DFT results

r²SCAN+rVV10 run on one adsorbed Au atom on an Ti(0001) substrate (remark: this method missed its lab check on metal adatoms) finished: adsorption energy from the free atom (negative if bound) = -4.433 eV